Simulation summary

titanite-type CaAlSiO₄F, bismuth on the silicon site (Bi_{Si}), on 1 of 4 sublattice sites; r2SCAN meta-GGA; total magnetic moment per cell: 1 μB; maximum atom-resolved spin moment: 0.252 μB
CaRuCoSi₂ in I4̄m2, neutral calcium vacancy (V_{Ca}), 25-atom supercell; r2SCAN meta-GGA; average outward movement of the atoms coordinating the defect site: -0.005 angstrom; max. displacement of host atoms: 0.027 angstrom